DFT results

formula & symmetry & case & functional & remark & result \\
\hline
monoclinic intermetallic NbV$_{2}$Ga$_{2}$ (0 0 1) & C2/m, #12 & 9.7 Å thick film & vdW-DF-C09 & doubtful: it includes the strain energy of another functional's geometry & surface energy 2.9 J/m^2 \\
Pt4CuAl3 & Fmmm & (100) surface, 5.9 Å film & HSE06 hybrid DFT & - & theoretical E$_{g}$ 0.0 eV \\